- diamond cubic Si (space group Fd-3m), substitutional Li dopant, -1 charge state with 2 unpaired e⁻: r2SCAN (remark: rough, as its electronic state depends on the k-points; rough, as an atom is too loosely held to be harmonic) radial force constant of the shortest Li–Si pair 4.6 eV/Å², radial force constant kr between Li and each of the 2nd to 4th closest neighbouring Si atoms 2.6 eV/Å²